Computed values

According to MACE-MPA-0 (machine-learned potential), tetragonal NbWPt6 (P4/mmm) has a shear modulus (Hill average) of 84.13 GPa, a Young's modulus (Hill average) of 227.5 GPa, an elastic constant C11 of 354.4 GPa, an elastic constant C12 of 203.5 GPa, an elastic constant C13 of 211.6 GPa and an elastic constant C33 of 347.2 GPa.
At the PET-OMat-S (machine-learned potential) level, NaBaAgGeS4 (I-4) shows a shear modulus (Hill average) of 9.67 GPa, a Young's modulus (Hill average) of 26.77 GPa, an elastic constant C11 of 64.06 GPa, an elastic constant C12 of 35.20 GPa, an elastic constant C13 of 27.69 GPa and an elastic constant C33 of 44.68 GPa.
At the MACE-MPA-0 (machine-learned potential) level, Mg3TaS4 (Cmmm) shows a shear modulus (Hill average) of 41.37 GPa, a Young's modulus (Hill average) of 108.0 GPa, a Poisson's ratio (Hill average) of 0.305, a longitudinal speed of sound in a polycrystal of 5.658 km/s, a transverse speed of sound in a polycrystal of 2.995 km/s and an elastic Debye temperature of 386.1 K.
At the r2SCAN level, rhombohedral CdIrF6 (R-3) shows a shear modulus (Hill average) of 13.29 GPa, a Young's modulus (Hill average) of 34.60 GPa, an elastic constant C11 of 38.59 GPa, an elastic constant C12 of 15.50 GPa, an elastic constant C13 of 27.82 GPa and an elastic constant C33 of 60.19 GPa.
At the r2SCAN level, CrVO4-type GaPO4 (on the lattice of AlPO4) shows a shear modulus (Hill average) of 101.2 GPa, a Young's modulus (Hill average) of 254.0 GPa, a Poisson's ratio (Hill average) of 0.255, a longitudinal speed of sound in a polycrystal of 8.055 km/s and a transverse speed of sound in a polycrystal of 4.620 km/s.
At the MACE-MPA-0 (machine-learned potential) level, cubic LiMgAl4 (F-43m) shows a shear modulus (Hill average) of 24.42 GPa, a Young's modulus (Hill average) of 63.22 GPa, an elastic constant C11 of 77.40 GPa, an elastic constant C12 of 38.28 GPa, an elastic constant C44 of 28.32 GPa and a Poisson's ratio (Hill average) of 0.295.
According to PET-OMat-S (machine-learned potential), V8Ru3Pd (P4/mmm) has a shear modulus (Hill average) of 80.37 GPa, a Young's modulus (Hill average) of 213.2 GPa, an elastic constant C11 of 322.6 GPa, an elastic constant C12 of 163.4 GPa, an elastic constant C13 of 143.1 GPa and an elastic constant C33 of 297.1 GPa.
At the PET-OMat-S (machine-learned potential) level, tetragonal ZrPd2In5 (I4/mmm) shows a shear modulus (Hill average) of 30.48 GPa, a Young's modulus (Hill average) of 81.20 GPa, an elastic constant C11 of 114.4 GPa, an elastic constant C12 of 53.12 GPa, an elastic constant C13 of 68.73 GPa and an elastic constant C33 of 117.3 GPa.